Computed values

| crystal | case | theory | remark | result |
|---|---|---|---|---|
| cell of 16 MgO formula units in the NaCl structure with 2 Be substituting for Mg | one quasi-random cell, (111) film at -1% biaxial strain, space group P1, pseudocubic axes a ≤ b ≤ c, single domain at 0 K and fixed strain | DFT-LDA | not checked against measurements; r2SCAN+rVV10 misses the rise in permittivity seen in real (Be,Mg)O films | secant permittivity along the film normal between ±1 MV/cm 9.49; change in out-of-plane polarization from 0 to 1 MV/cm 0.75 μC/cm²; energy stored per unit volume at a through-thickness field of 1 MV/cm 0.38 J/cm³ |
| the reaction CF2O* → CFO* + F* on Ir(111) | - | rev-vdW-DF2 | - | d_TS(C-F), breaking bond 1.47 Å; imaginary frequency of the transition state (magnitude, rigid slab) 51 1/cm; net adsorbate charge at the transition state from Bader analysis -0.67 e; ZPE(TS) − ZPE(reactant state) -0.02 eV |
| CH₂CH(a) → C₂H₂(a) + H(a) on the Ru(101̄1) facet | - | r2SCAN+rVV10//rev-vdW-DF2 | not checked against measurements | reaction energy E_rxn, non-interacting separate adsorbates -0.77 eV |
| indium nitride (InN) | Sb_In, atoms exchanged with reservoirs of the pure elements | HSE | an unsure finite-size correction; not checked against measurements | midgap formation energy -1.02 eV; thermodynamically stable charge state at E_F = E_VBM + E_g/2 2 e; formation energy in the +2 charge state with the Fermi level at the valence band maximum -1.70 eV |